| Crystal | Space group | System | Functional | Remark | Substitution energy [eV] |
|---|---|---|---|---|---|
| BaAuO2 | P63/mmc | F substituting for O, 1 in 16 | HSE06 hybrid DFT | doubtful: the cells may be in different spin or electronic states, so their differences needn't come from the stated change | -3.4 |
| Y8Sb3Te4 | C2/m | P substituting for Te (site 3 of 3), 1 in 8 | r2SCAN meta-GGA | - | -0.9 |
| Sr2Rh5Sb4 | Fmmm | Ge_Sb defect, 1 of 12 replaced | DFT-LDA | doubtful: it includes the strain energy of another functional's geometry | -0.4 |
| RuPt2NiAl4 | I4/mmm | Au_Ni defect, 1 of 4 replaced | MACE-MPA-0 (machine-learned potential) | - | 0.8 |
| Ge5Si2C | Pm | Sb_Ge defect (site 3 of 5), 1 of 20 replaced | r2SCAN+SOC | doubtful: it includes the strain energy of another functional's geometry | 0.3 |
| PdCu4In | F-43m | Zn_Cu defect, 1 of 16 replaced | SevenNet-l3i5 (machine-learned potential) | - | -0.3 |
| TaCoSi | F-43m | Nb_Ta defect, 1 of 8 replaced | r2SCAN meta-GGA | - | 0.0 |
| AgP2BiS6 | P-1 | As substituting for S (site 2 of 6), 1 in 24 | DFT (PBEsol) | - | 1.5 |